First-principles data

r2SCAN, with independent particles run on Sc3Ru4Sn [Im-3m], gap: HSE06, wavelength: 365, period: 100, width: 30, height: 150 finished: index of refraction of the film at 365 nm = 3.93, extinction coefficient κ of the film at a wavelength of 365 nm = 2.45
r2SCAN, with independent particles run on Co1 Ni3 O7 [P-1], gap: HSE06, wavelength: 365, period: 100, width: 30, height: 150 finished: index of refraction of the film at 365 nm = 2.38, extinction coefficient κ of the film at a wavelength of 365 nm = 2.16
r2SCAN+rVV10, with independent particles run on Mn6Al5Si6 [I4/mmm], gap: HSE06, wavelength: 365, period: 100, width: 30, height: 150 finished: index of refraction of the film at 365 nm = 4.11, extinction coefficient κ of the film at a wavelength of 365 nm = 2.40
r2SCAN with the gap of HSE06, with independent particles run on Ni3GaO7 [P-1], gap: HSE06, wavelength: 365, period: 100, width: 30, height: 150 finished: index of refraction of the film at 365 nm = 3.41, extinction coefficient κ of the film at a wavelength of 365 nm = 0.98
an index that was given by hand run on As2 Co1 Ni1 Sc1 Zr1 [R3m], gap: HSE06, wavelength: 365, period: 100, width: 30, height: 150 (remark: with an index that was given by hand) finished: index of refraction of the film at 365 nm = 4.03, extinction coefficient κ of the film at a wavelength of 365 nm = 2.47
r2SCAN with the gap of VASP's r2SCAN, with independent particles run on Bi3 Ir8 S2 Sb5 Se6 [R3], gap: own, wavelength: 365, period: 100, width: 30, height: 150 finished: index of refraction of the film at 365 nm = 3.69, extinction coefficient κ of the film at a wavelength of 365 nm = 2.52
r2SCAN with the gap of HSE06, with independent particles run on Co2 Fe19 S8 Sb21 Sr8 Ta19 Zr2 [Imm2], gap: HSE06, wavelength: 365, period: 100, width: 30, height: 150 finished: index of refraction of the film at 365 nm = 3.33, extinction coefficient κ of the film at a wavelength of 365 nm = 2.81
r2SCAN with the gap of HSE06, with independent particles run on Bi2SnS4 [Pnma], gap: HSE06, wavelength: 365, period: 100, width: 30, height: 150 finished: index of refraction of the film at 365 nm = 4.10, extinction coefficient κ of the film at a wavelength of 365 nm = 2.47
r2SCAN with the gap of HSE06, with independent particles run on Sr8Zr2Ta19Fe14Co2Ir5Ge5Sb16S8 [Imm2], gap: HSE06, wavelength: 365, period: 100, width: 30, height: 150 finished: index of refraction of the film at 365 nm = 3.51, extinction coefficient κ of the film at a wavelength of 365 nm = 2.63
r2SCAN, with independent particles run on H1 Ir3 Ta1 [Pm-3m], gap: HSE06, wavelength: 365, period: 100, width: 30, height: 150 finished: index of refraction of the film at 365 nm = 3.99, extinction coefficient κ of the film at a wavelength of 365 nm = 4.31
r2SCAN with the gap of G0W0 from r2SCAN, with independent particles run on Li2Ti4O9 [P-3c1], gap: G0W0, wavelength: 365, pitch: 164, height: 292 finished: index of refraction of the film at 365 nm = 2.37, extinction coefficient κ of the film at a wavelength of 365 nm = 0.00
r2SCAN+rVV10 with the gap of HSE06, with independent particles run on ordered LiIn1.75Al0.25GeSb [R3m], gap: HSE06, wavelength: 365, period: 100, width: 30, height: 100 finished: index of refraction of the film at 365 nm = 4.05, extinction coefficient κ of the film at a wavelength of 365 nm = 2.60